gas-phase dissociative ionization e⁻ + GaMe2(OCH2CF3) → GaMe(OCH2CF3)⁺ + CH3 + 2 e⁻
functional: B2GP-PLYP-D3(BJ)//ωB97X-D3(BJ)
remark: not checked against measurements
minimum energy thermochemically required for the reaction at 0 K: 9.68 eV

gas-phase dissociative ionization e⁻ + cyclohexanone → C6H9O⁺ (SMILES O=C1[CH]CCCC1) (rearranged) + H + 2 e⁻
functional: ωB97M-V//ωB97X-D3(BJ)
minimum energy thermochemically required for the reaction at 0 K: 11.33 eV

gas-phase dissociative electron attachment e⁻ + AlMe(SMe) → Al(SMe) + CH3⁻
functional: CCSD(T)//ωB97X-D3(BJ)
remark: not checked against measurements
minimum energy thermochemically required for the reaction at 0 K: 1.64 eV

gas-phase dissociative ionization e⁻ + SnMe(OH)2 → Sn(OH)2⁺ + CH3 + 2 e⁻
functional: PBE0-D3(BJ)//ωB97X-D3(BJ)
remark: not checked against measurements
minimum energy thermochemically required for the reaction at 0 K: 10.16 eV

gas-phase dissociative ionization e⁻ + Ti(iPr)(OMe)3 → Ti(OMe)3 + iPr⁺ + 2 e⁻
functional: PBE0-D3(BJ)//ωB97X-D3(BJ)
remark: not checked against measurements
minimum energy thermochemically required for the reaction at 0 K: 9.37 eV

the gas-phase dissociative electron attachment e⁻ + SiF2(OH)2 → SiF(OH)2⁻ + F
functional: B2GP-PLYP-D3(BJ)//ωB97X-D3(BJ)
remark: not checked against measurements
minimum energy thermochemically required for the reaction at 0 K: 5.42 eV

SbClI⁻ + Cl dissociation channel of electron attachment to an isolated SbCl2I molecule
functional: ωB97M-V//ωB97X-D3(BJ)
remark: not checked against measurements; a ground state's spin is unsure
minimum energy thermochemically required for the reaction at 0 K: 1.27 eV

gas-phase dissociative electron attachment e⁻ + HfF3(NMe2) → HfF2(NMe2)⁻ + F
functional: PBE0-D3(BJ)//ωB97X-D3(BJ)
remark: not checked against measurements
minimum energy thermochemically required for the reaction at 0 K: 6.06 eV